DFT results

Compound, Symmetry, Theory, Stiffness matrix element C44 [GPa], Stiffness matrix element C55 [GPa], Stiffness matrix element C66 [GPa]
GeInPt2, "Pmmn, orthorhombic", DFT (r2SCAN), 64.4, 6.7, 67.2